optB88-vdW gives MgZrFe4 in F-43m a ΔEf of -0.19 eV/atom.

DFT (LDA) predicts that Zr4CuGa in I422 (remark: doubtful: it includes the strain energy of another functional's geometry) has a ΔEf of -0.30 eV/atom.